Computed values

With rev-vdW-DF2, we obtain for the reaction CHCHC* → CHC* + CH* on Si/Ti-terminated Ti5Si3(0001) (remark: the program warned about an electronic state) a C–C distance at the transition state (breaking bond) of 1.91 Å, a modulus of the imaginary harmonic frequency of the transition structure on a rigid slab of 290 cm⁻¹, a q_Bader(ads) at the TS of -2.65 e and a zero-point vibrational energy correction to the forward reaction barrier of -0.08 eV.